Simulation summary

1. Li2ZnGeO4 (space group I-42m): GGA-PBEsol (remark: doubtful) hole mass (harmonic mean over directions) 1.619 m_e
2. C6H10O6 (space group C2), under 2 GPa pressure: r2SCAN+D3(BJ) (remark: doubtful) hole mass (harmonic mean over directions) 2.496 m_e
3. Cs2PbZn2S4 (space group C2/m): SCAN hole mass (harmonic mean over directions) 1.193 m_e
4. Cs2Rb2Au2PAs (space group Pm): GGA-PBEsol hole mass (harmonic mean over directions) 1.037 m_e